## BAs (F-43m) with 3.12% of the B atoms replaced by Mg (1.1×10²¹ cm⁻³), periodic array of neutral dopants, at the undoped r2SCAN lattice, no spin-orbit coupling
r²SCAN results
remark: not checked against measurements
number of free holes per dopant: 1

## GaP (F-43m) with 6.25% of the Ga atoms replaced by Mg (1.5×10²¹ cm⁻³), periodic array of neutral dopants, at the undoped r2SCAN lattice, no spin-orbit coupling
HSE06 on r2SCAN geometries results
remark: not checked against measurements
number of free holes per dopant: 1
calculated band gap of the undoped host: 2.263 eV